DFT results

- La2AuAl7 in P4mm: r²SCAN 5d orbital population per La atom (occupied states) 2.3, normalized first moment of the occupied La 5d projected density of states about EF -2.50 eV, 4f orbital population per La atom (occupied states) 0.2, normalized first moment of the occupied La 4f projected density of states about EF -1.63 eV, 5d orbital population per Au atom (occupied states) 9.5, normalized first moment of the occupied Au 5d projected density of states about EF -5.94 eV
- ZrMn2CP in Cmcm: r²SCAN 4d orbital population per Zr atom (occupied states) 2.9, 3d orbital population per Mn atom (occupied states) 5.8, normalized first moment of the occupied Mn 3d projected density of states about EF -2.56 eV, 2p orbital population per C atom (occupied states) 3.4, normalized first moment of the occupied C 2p projected density of states about EF -3.99 eV, 3p orbital population per P atom (occupied states) 3.8
- RbLi6SbO6 in R-3m: r²SCAN 2p orbital population per O atom (occupied states) 5.3, occupied O 2p band centre relative to the VBM -1.61 eV
- AgBaS2 in P4/mmm, no. 123: r²SCAN+rVV10 4d orbital population per Ag atom (occupied states) 9.6, normalized first moment of the occupied Ag 4d projected density of states about EF -4.16 eV, 5p orbital population per Ba atom (occupied states) 6.0, normalized first moment of the occupied Ba 5p projected density of states about EF -11.82 eV, 3p orbital population per S atom (occupied states) 5.1, normalized first moment of the occupied S 3p projected density of states about EF -1.83 eV
- GaInAu2La in P4/nmm, no. 129: r²SCAN 5d orbital population per La atom (occupied states) 2.1, normalized first moment of the occupied La 5d projected density of states about EF -2.21 eV, 4f orbital population per La atom (occupied states) 0.1, normalized first moment of the occupied La 4f projected density of states about EF -1.67 eV, 5d orbital population per Au atom (occupied states) 9.5, normalized first moment of the occupied Au 5d projected density of states about EF -4.99 eV
- RaEuTa2O7 in Immm: r²SCAN 2p orbital population per O atom (occupied states) 4.9, normalized first moment of the occupied O 2p projected density of states about EF -5.40 eV
- Al2PdMg in Pnma, no. 62: r²SCAN 4d orbital population per Pd atom (occupied states) 9.4, normalized first moment of the occupied Pd 4d projected density of states about EF -4.39 eV, 3p orbital population per Al atom (occupied states) 2.5, normalized first moment of the occupied Al 3p projected density of states about EF -3.45 eV
- FeMg15 in P-6m2, no. 187: r²SCAN 3d orbital population per Fe atom (occupied states) 6.7, normalized first moment of the occupied Fe 3d projected density of states about EF -2.95 eV
- NbGa5La3O14 in C2, no. 5: r²SCAN 4p orbital population per Ga atom (occupied states) 0.7, occupied Ga 4p band centre relative to the VBM -6.34 eV, 4d orbital population per Nb atom (occupied states) 2.7, occupied Nb 4d band centre relative to the VBM -4.97 eV, 2p orbital population per O atom (occupied states) 4.9, occupied O 2p band centre relative to the VBM -5.20 eV
- Sn2Ni2Ce in P4/nmm, no. 129: r²SCAN 5s orbital population per Sn atom (occupied states) 1.4, normalized first moment of the occupied Sn 5s projected density of states about EF -7.77 eV, 5p orbital population per Sn atom (occupied states) 2.9, normalized first moment of the occupied Sn 5p projected density of states about EF -2.95 eV
- Mn2RaO3 in Immm, no. 71: r²SCAN+U 3d orbital population per Mn atom (occupied states) 5.2, occupied Mn 3d band centre relative to the VBM -2.80 eV, 2p orbital population per O atom (occupied states) 5.3, occupied O 2p band centre relative to the VBM -3.26 eV
- PaCoSrO5 in C2/c, no. 15: r²SCAN+U 2p orbital population per O atom (occupied states) 4.9, occupied O 2p band centre relative to the VBM -2.24 eV
- Pd2Ti3Hf in P4mm, no. 99: r²SCAN 5d orbital population per Hf atom (occupied states) 3.1, normalized first moment of the occupied Hf 5d projected density of states about EF -1.87 eV, 3d orbital population per Ti atom (occupied states) 2.8, normalized first moment of the occupied Ti 3d projected density of states about EF -1.51 eV, 4d orbital population per Pd atom (occupied states) 9.2, normalized first moment of the occupied Pd 4d projected density of states about EF -4.00 eV
- Al2Mg2BaN4 in Cm, no. 8: r²SCAN 5p orbital population per Ba atom (occupied states) 5.9, occupied Ba 5p band centre relative to the VBM -11.79 eV, 3p orbital population per Al atom (occupied states) 1.0, occupied Al 3p band centre relative to the VBM -3.04 eV, 2p orbital population per N atom (occupied states) 4.8, occupied N 2p band centre relative to the VBM -1.88 eV
- Ruddlesden-Popper Mn2LaCa2O7 in I4/mmm, no. 139: r²SCAN+U 2p orbital population per O atom (occupied states) 5.1, normalized first moment of the occupied O 2p projected density of states about EF -4.01 eV
- K4(CO3)2·3H2O in C2/c, no. 15: r²SCAN+rVV10 2p orbital population per O atom (occupied states) 4.9, occupied O 2p band centre relative to the VBM -3.28 eV